At the r2SCAN+rVV10 level, an isolated Ti adatom on strained Cu(100) (in-plane εxx = εyy = −1.5%) (remark: this method missed its lab check on metal adatoms) shows an E_ads (vs. isolated atom, negative = bound) of -3.460 eV.